At the SCAN level, rhombohedral ordered SnSe0.5S1.5 in R-3m (remark: doubtful: it includes the strain energy of another functional's geometry) shows an excess enthalpy over a mechanical mixture of Fd-3m SnS2 and Fd-3m SnSe2 of 2.931 meV/atom.